According to r²SCAN, Cs2RbKF4 (No. 10) has a Cs 5p orbital occupancy per atom of 5.9, an occupied Cs 5p band center relative to the valence band maximum of -5.38 eV, a Rb 4p orbital occupancy per atom of 6.0, an occupied Rb 4p band center relative to the valence band maximum of -7.46 eV, a K 3p orbital occupancy per atom of 6.0 and an occupied K 3p band center relative to the valence band maximum of -10.22 eV.
At the r2SCAN shifted to the HSE06 gap + SOC level, Na3Sr3Bi2Sb (P-62m) shows a calculated onset energy in excess of the band gap Eg of 0.17 eV, a direct absorption onset at α = 10 μm⁻¹ of 1.84 eV, an α_dir(589 nm) of 25 per μm and a limiting efficiency of a 0.5-micrometre-thick solar cell based on the direct absorption spectrum of 22.8 %.
At the r²SCAN level, Ca6Pt2Ag (Immm) shows a product of resistivity and electron mean free path along the least favourable axis of 29.0 ×10⁻¹⁶ Ω m².
At the r2SCAN+U level, Tl3Cd2NiF9 (No. 164) shows a formation enthalpy of -2.24 eV atom⁻¹.
At the r2SCAN shifted to the HSE06 gap level, Tl3MoO3F3 (No. 146) shows a long-wavelength refractive index of 2.07, a high-frequency dielectric constant of 4.30, a real part of the complex refractive index at 589 nm of 2.15, an optical birefringence (λ → ∞) of 0.134, an optical anisotropy Δn (589 nm) of 0.157 and a constringence of 19.
At the r2SCAN+rVV10 level, K2LiSrBr5 (No. 36) shows a formation enthalpy of -2.06 eV atom⁻¹.
According to r²SCAN, BaLu2Si3O10 (No. 11) has an electron mass 10° off the [101] direction of 0.41 m₀, an electron mass 4° off the [10−1] direction of 0.49 m₀ and an electron m* (∥ b) of 0.50 m₀.
According to r2SCAN+rVV10, C6H6NO8PrS (No. 2) has an elastic modulus c44 of 23.1 GPa, an elastic modulus c55 of 14.8 GPa, an elastic modulus c66 of 8.5 GPa, an elastic modulus c14 of 3.7 GPa, an elastic modulus c15 of -1.7 GPa and an elastic modulus c16 of -2.3 GPa.
According to r2SCAN+rVV10, Mg3In2Cl8 (No. 12) has a mdh* of 2.4 m₀, an effective density of states for holes at T = 300 K of 9.2e+19 cm^-3 and a valence-band separation Ev1 − Ev2 of 0.14 eV.
At the r2SCAN+rVV10 level, C2H12O4S (P21/c) shows an E_hull of 80 meV atom⁻¹, an E_coh of 3.71 eV atom⁻¹ and a D_calc of 1.37 g cm⁻³.
At the HSE06 level, pectolite (NaCa2Si3O8(OH)) shows a calculated Eg (direct) of 6.79 eV and a calculated Eg^SOC of 6.76 eV.
According to r²SCAN, FePt2Al4 (No. 166) has an average Fe Bader charge of -0.34 e, an average Pt Bader charge of -3.83 e and an average Al Bader charge of 2.00 e.
According to r²SCAN, Mg2Ag7Sn2Bi (Cmmm) has a R(450 nm) of 62 %, a R(550 nm) of 65 %, a R(633 nm) of 67 % and a R(650 nm) of 68 %.
At the r²SCAN level, CaRh3Ge6 (No. 63) shows a Rh 4d orbital occupancy per atom of 8.4, a band center ε_4d − EF of occupied Rh states of -3.36 eV, a Ge 4s orbital occupancy per atom of 1.5, a band center ε_4s − EF of occupied Ge states of -8.78 eV, a Ge 4p orbital occupancy per atom of 2.7 and a band center ε_4p − EF of occupied Ge states of -3.57 eV.
According to r²SCAN, 119Sn Mössbauer spectroscopy of LuSn2 (No. 63) has a mean isomer shift δ with respect to CaSnO3 or SnO2 of 2.15 mm/s.
According to r2SCAN+rVV10, C6H12N2O2S (No. 2) has a N 2p orbital occupancy per atom of 3.7, an occupied N 2p band center relative to the valence band maximum of -5.69 eV, a S 3p orbital occupancy per atom of 4.4 and an occupied S 3p band center relative to the valence band maximum of -1.09 eV.